Simulation summary

an unsupported (112) nanosheet comprising 12 cationic layers of t-ZrO2 (P42/nmc) (Miller indices referred to a 3.6 × 3.6 × 5.2 Å cell, clean surface) was studied in r2SCAN+rVV10 (remark: not checked against measurements), where its effective CN in cation plane 1, numbered from the surface inward and averaged over both faces equals 5.2, its effective CN in cation plane 2, numbered from the surface inward and averaged over both faces equals 6.0, its effective CN in cation plane 3, numbered from the surface inward and averaged over both faces equals 6.8, its effective CN in cation plane 4, numbered from the surface inward and averaged over both faces equals 6.4, its effective CN in cation plane 5, numbered from the surface inward and averaged over both faces equals 6.8 and its effective CN in cation plane 6, numbered from the surface inward and averaged over both faces equals 6.65.
Within TASK on r2SCAN geometries, the 3C polytype of SiC (F-43m) with germanium substituting for 3.12% of the silicon at a dopant density of 1.5×10²¹ cm⁻³ (periodically repeated neutral dopants, lattice constants fixed at the undoped r2SCAN values, no SOC) (remark: not checked against measurements) is found to have a number of free carriers per dopant atom in the host bands of 0.00.
Within rev-vdW-DF2, an overlayer of CHC on Si-terminated TaSi2(10-12) (lateral cell area: 1.53 nm²) (remark: the surface itself rearranges) is found to have a work function Φ at 6.5 nm⁻² of 4.05 eV, a mean net charge per adsorbate from Bader analysis, coverage 6.5 per nm² of -2.07 e, a work function Φ at 9.2 nm⁻² of 3.98 eV, a mean net charge per adsorbate from Bader analysis, coverage 9.2 per nm² of -2.06 e, a work function Φ at 11.8 nm⁻² of 3.53 eV and a mean net charge per adsorbate from Bader analysis, coverage 11.8 per nm² of -1.64 e.
Within HISS, interstitial H near the interface of SiO2 on Si(001) (model 2) (5.3 Å into the amorphous SiO2 from interface 1, bonded to 1 O at charge +1, bonded to 1 Si at charge -1) (remark: one site in one model; its depth differs with its charge; the same calculation in HSE06 missed its lab check) is found to have an E(+1/-1) − EV, with EV of Si of 1.15 eV.
perovskite-type SrTiO3 co-doped on the O sublattice with 1 N and 1 F per 4 formula units (most stable configuration found, fully relaxed, P1 symmetry, pseudocubic a ≤ b ≤ c) was studied in GGA-PBEsol (remark: not checked against measurements; functionals give different space groups; the cell is polar, so this may be a frozen ferroelectric's response; omits the quantum motion that keeps real SrTiO3 non-polar; includes local shifts around the defects), where its polarization estimated from nominal ionic charges equals 9.3 μC cm⁻².
Within harmonic transition-state theory on optB88-vdW//rev-vdW-DF2, the SiHCl2* → SiHCl* + Cl* step on the Si-terminated IrSi(011) slab (axes b < a < c) (remark: the same calculation in rev-vdW-DF2 missed its lab check on barriers) is found to have a log10 of the rate constant of the forward reaction in s⁻¹ at 200 °C of 12.0, a log10 of the rate constant of the forward reaction in s⁻¹ at 300 °C of 12.2, a log10 of the rate constant of the forward reaction in s⁻¹ at 400 °C of 12.2 and a log10 kb (s⁻¹ per site, unit coverages) at 300 °C of 8.3.
A S dopant on a Co site (S_Co) in B20 CoSi was studied in r²SCAN (remark: not checked against measurements), where its algebraically smallest eigenvalue of Pij, the elastic dipole tensor (positive if the crystal expands) equals 11.9 eV, its P2, elastic dipole tensor eigenvalue with P1 ≤ P2 ≤ P3 (positive for expansion) equals 15.2 eV and its largest principal value of the elastic dipole tensor (positive for lattice expansion) equals 17.7 eV.
the reaction cyclo[C(CH2CH3)CH2CH2CH2CH2]* → cyclo[C(CH2CH3)CH2CH2CH2CH]* + H* on Ru/Si-terminated CsCl-type RuSi(110) was studied in r2SCAN+rVV10//rev-vdW-DF2 (remark: the same calculation in rev-vdW-DF2 missed its lab check), where its ETS − EIS, with the adsorbed reactant as initial state equals 0.35 eV.
Within ωB97M-V//ωB97X-D3(BJ), the gas-phase dissociation Si(nPr)Cl3⁻ → SiCl3⁻ + nPr (remark: not checked against measurements) is found to have a ΔE of dissociation at 0 K of 1.18 eV.
Within PBE0-D3(BJ)//ωB97X-D3(BJ), the vapor-phase ligand metathesis of TiF4 with SiCl4 giving TiClF3 and SiCl3F (remark: not checked against measurements) is found to have a ΔH‡ (298 K, singlet path, vs. separated reactants) of 78.5 kJ mol⁻¹.
Within r2SCAN+rVV10, a free-standing (100) film of 6 cation layers cut from monoclinic (P21/c) HfO2 (with 1 × (3 O replaced by 2 N) on each face per 27 Å² cell) (remark: not checked against measurements) is found to have an average cation Bader charge in cation layer 1 (counted from the surface with the higher vacuum level) of 2.39 e, an average cation Bader charge in cation layer 2 (counted from the surface with the higher vacuum level) of 2.57 e, an average cation Bader charge in cation layer 3 (counted from the surface with the higher vacuum level) of 2.65 e, an average cation Bader charge in cation layer 4 (counted from the surface with the higher vacuum level) of 2.65 e, an average cation Bader charge in cation layer 5 (counted from the surface with the higher vacuum level) of 2.57 e and an average cation Bader charge in cation layer 6 (counted from the surface with the higher vacuum level) of 2.37 e.
Within r²SCAN, a Ga atom (bonded to 4 O; 2.40 Å from the defect) at interstitial H (charge -1; as a hydroxyl; nearest metals Ga at 2.4 Å, Ga at 2.6 Å, Ga at 2.6 Å, Ga at 2.8 Å and Zn at 2.8 Å) in gallium zinc oxide (amorphous, 5 Ga per 1 Zn) (remark: not checked against measurements; a learned potential made the glass; it may ionize in a larger cell; metals trap two of the electrons, and in HSE06 such forms are almost never as stable as charge +1; includes a lasting rearrangement of the glass; without the cell's charged background, about 0.2 eV higher per unit of positive charge; with the core hole its sign may differ) is found to have a Ga 1s binding energy shift in the initial-state approximation, relative to the Ga mean in the pristine film of 0.21 eV and a change in the atom's initial-state Ga 1s binding energy on introducing the defect of 0.02 eV.
The band of the symmetric N-H stretch of NH2 bonded to Si (one mode per cell) at the reacting site after the step NH3(g) → NH2* + H* (at the two atoms of one dimer (bare Si and bare Si)) on clean (2 × 1) Si(001) surface (A_cell = 2.4 nm²) was studied in r2SCAN+rVV10 (remark: the product may have lower forms), where its band position (harmonic approximation) equals 3517 cm⁻¹, its anharmonic frequency (Morse estimate) equals 3358 cm⁻¹ and its harmonic wavenumber ν̃ of the deuterated analogue (D instead of H) equals 2542 cm⁻¹.
A Cl atom (bonded to 3 Ru of the surface; one of 2 alike) of reacted SiCl4 (split into Cl2Si (on O and Ru) and 2 × Cl (on Ru)) on Ru(0001)-p(2×2)-O (θ = 1/4, hcp sites) (at a coverage of 0.99/nm²) was studied in r2SCAN+rVV10 (remark: other products may be lower), where its minimum adsorbate–substrate bond length d(Cl–Ru) equals 2.45 Å, its longest Cl–Ru bond length to the surface equals 2.52 Å and its z − z(top heavy atom of the adsorbate-free surface) equals 0.8 Å.
Within transition-state theory on r2SCAN+rVV10, the reaction O-H* + Ru(dmpd)2 → O-Ru(dmpd)* + Hdmpd (Ru(dmpd)2 = bis(2,4-dimethylpentadienyl)ruthenium) at a full inhibitor layer of (dimethylamino)trimethylsilane (bound by SiMe3(NMe2) + H* → SiC3H9* + C2H7N; 0.7 per nm²) on amorphous SiO2 with a methylated surface, used as a model of SiOCH, having 2.8 Si-CH3 and 1.4 OH per square nanometer (at a gas pressure of 10 Pa, in a 1.45 nm² simulation cell) (remark: not checked against measurements; one patch of a glass that a learned potential made; the slab may have a lower form; with estimated vibrations) is found to have a base-10 logarithm of the product desorption rate constant in s⁻¹ at 250 °C of 11.2 and a log10 of the fraction of impinging molecules that react at 250 °C of -14.5.
Within HSE06 on r2SCAN geometries, an In atom (bonded to 6 O at 2.09 to 2.19 Å) in amorphous InGaZnO4 generated with a cooling rate of 270 K/ps (defect-free, melt-quenched sample 7) (remark: such values missed their lab check, which had only other elements; a learned potential made the glass; the sign means little, as η is near 1) is found to have a ¹¹⁵In nuclear quadrupole coupling constant (C_Q) of 148 MHz.
an interstitial In atom in low-density a-SiO2 (averaged over the lowest-energy site in each cell) was studied in r2SCAN+rVV10 on r2SCAN geometries (remark: not checked against measurements; the glass is a bond-switching model; inside a band), where its double donor level (2+/+) above Ev equals -0.26 eV.
The reaction Si-Si + HF → Si-F + H-Si of one molecule with one Si-Si bond in a-SiOₓ (x = 1.75, Si40O70 model) (one bond selected for low TS energy, r = 2.29 Å, CN(attacked Si) = 3 O + 1 Si, CN(leaving Si) = 3 O + 1 Si, angles to the bond at the leaving atom 100°, 109° and 120°) was studied in r2SCAN+rVV10 (remark: not checked against measurements; the glass is a bond-switching model), where its reactant complex energy with respect to the isolated molecule and the empty glass equals 0.08 eV.
Within B2GP-PLYP-D3(BJ)//ωB97X-D3(BJ), gaseous HfCp2 (name: bis(cyclopentadienyl)hafnium) (remark: not checked against measurements; a ground state's spin is unsure; more diffuse functions might bind the anion more) is found to have an adiabatic electron affinity of 0.19 eV.
atomic hydrogen adsorbed as a layer on Pt(111) (lateral cell area: 1.29 nm²) was studied in r2SCAN+rVV10//rev-vdW-DF2, where its E_f per adsorbate at 14.8 nm⁻² (average, referenced to H2(g)) equals -0.50 eV, its E_f per adsorbate at 17.1 nm⁻² (average, referenced to H2(g)) equals -0.42 eV, its E_f per adsorbate at 21.8 nm⁻² (average, referenced to H2(g)) equals -0.35 eV and its E_f per adsorbate at 23.3 nm⁻² (average, referenced to H2(g)) equals -0.30 eV.
Within ωB97M(2) with measured sublimation enthalpies, the reaction W((CH3)3CN)2(N(CH3)2)2(g) → W(s) + 3/2 CH3C(CH2)CH3(g) + 2 CH3NCH2(g) + 2 HCN(g) + 3 H2(g) (remark: the same calculation in ωB97M-V missed its lab check) is found to have a change in enthalpy on reaction, ΔH, at 298 K of 6.68 eV.
SiHI3(ads) → SiHI2(ads) + I(ads) on Si-terminated Mo3Si(110) was studied in optB88-vdW//rev-vdW-DF2 (remark: the same calculation in rev-vdW-DF2 missed its lab check; it probably has a faster way to split), where its ETS − EIS, with the adsorbed reactant as initial state equals 0.31 eV and its saddle-point energy with respect to the gaseous reactant equals -1.99 eV.
Within scalar-relativistic MP2, an isolated system of one neutral nitrogen atom and one neutral chromium atom (lowest electronic state found, relative to the separated-atom limit) (remark: not checked against measurements) is found to have a V(r = 0.1 Å) of 12036.3 eV, a V(r = 0.125 Å) of 8406.1 eV, a V(r = 0.15 Å) of 6143.9 eV, a V(r = 0.2 Å) of 3540.8 eV, a V(r = 0.25 Å) of 2190.9 eV and a V(r = 0.3 Å) of 1441.2 eV.
Within ωB97M-V/SMD//B3LYP-D4, the intermediate in the aqueous cleavage of the Si-O bond of Si(NH2)(OH)2-OSiH3 (a cluster model of silicon oxynitride) by water (3 further explicit waters, in pure water, associative path; at this point: adduct) is found to have a bond order (Wiberg) of the Si–O linkage to the departing fragment of 0.59, an IAO partial charge of the central Si of 1.85 e and an IAO atomic charge on the departing O atom of -1.04 e.